Calculated properties

When orthorhombic BaCu3O4 in Cmmm is calculated with PBEsol+SOC, the near-Fermi-level density of states (DOS, window half-width ≈ 0.2 eV) is 0.337 states/eV per atom, the largest on-site spin moment is 0.217 μB and the maximum absolute m_orb over all atomic sites is 0.040 μB.
We ran optB88-vdW on hexagonal TaIr3 in P63/mmc and found that its near-Fermi-level density of states (DOS, window half-width ≈ 0.2 eV) is 0.393 states/eV per atom.
We ran PBEsol on tetragonal YCu2Si2 in I4/mmm and found that its near-Fermi-level density of states (DOS, window half-width ≈ 0.2 eV) is 0.235 states/eV per atom.
When RbNaCdF6 in P312 (+4.5% shear strain between [11-20] and [0001]) is calculated with r²SCAN, the near-Fermi-level density of states (DOS, window half-width ≈ 0.2 eV) is 1.217 states/eV per atom, the E(ε) − E(0) is 1.303 meV/atom and the τ is 0.475 GPa.
We ran r²SCAN on cubic TaNi3 in Pm-3n and found that its near-Fermi-level density of states (DOS, window half-width ≈ 0.2 eV) is 0.885 states/eV per atom.
When cubic NbRu2In in Fm-3m is calculated with r²SCAN, the near-Fermi-level density of states (DOS, window half-width ≈ 0.2 eV) is 0.078 states/eV per atom.
When hexagonal WMo3Ru4 in P-6m2 is calculated with PBEsol, the near-Fermi-level density of states (DOS, window half-width ≈ 0.2 eV) is 0.880 states/eV per atom, the modulus of rigidity (Hill average) is 130.4 GPa, the polycrystalline Young's modulus (Hill) is 343.0 GPa, the elastic constant C11 is 479.7 GPa, the elastic constant C12 is 258.3 GPa and the elastic constant C13 is 179.5 GPa.
We ran r2SCAN+rVV10 on orthorhombic TaMnIrNi in Pmmm (on the lattice of VMnIrNi) and found that its near-Fermi-level density of states (DOS, window half-width ≈ 0.2 eV) is 0.505 states/eV per atom, its mean Fermi speed is 4.481 10⁵ m/s, its spin polarization near the Fermi level is -54.39 % and its largest on-site spin moment is 2.865 μB.
We ran PBEsol on cubic Sn3InO in Pm-3m and found that its near-Fermi-level density of states (DOS, window half-width ≈ 0.2 eV) is 0.394 states/eV per atom.
We ran r2SCAN-L on hexagonal YCu2Al3 in P6/mmm (+3% shear strain between [0001] and [11-20]) and found that its near-Fermi-level density of states (DOS, window half-width ≈ 0.2 eV) is 0.250 states/eV per atom, its E(ε) − E(0) is 3.774 meV/atom and its τ is 2.447 GPa.
When trigonal Au2GeSTe2 in P3m1 (on the lattice of In2GeSTe2) is calculated with r²SCAN (remark: doubtful: a control may not isolate what it is meant to, or may not be quite as described), the near-Fermi-level density of states (DOS, window half-width ≈ 0.2 eV) is 0.490 states/eV per atom.
We ran OFR2 on hexagonal Zr5AlC2 in P-6m2 and found that its near-Fermi-level density of states (DOS, window half-width ≈ 0.2 eV) is 0.425 states/eV per atom.
When tetragonal Mg5Ni in P4/mmm is calculated with TPSS, the near-Fermi-level density of states (DOS, window half-width ≈ 0.2 eV) is 0.427 states/eV per atom.
We ran HISS on hexagonal Be2Nb in P6/mmm and found that its near-Fermi-level density of states (DOS, window half-width ≈ 0.2 eV) is 0.258 states/eV per atom, its mean Fermi speed is 6.558 10⁵ m/s, its modulus of rigidity (Hill average) is 157.3 GPa, its polycrystalline Young's modulus (Hill) is 363.2 GPa, its elastic constant C11 is 349.6 GPa and its elastic constant C12 is 25.87 GPa.
We ran AM05 on cubic BaPt4Cd in F-43m and found that its near-Fermi-level density of states (DOS, window half-width ≈ 0.2 eV) is 0.743 states/eV per atom.
We ran r2SCAN+SOC on Ti3Mo in Immm and found that its near-Fermi-level density of states (DOS, window half-width ≈ 0.2 eV) is 1.187 states/eV per atom and its mean Fermi speed is 2.804 10⁵ m/s.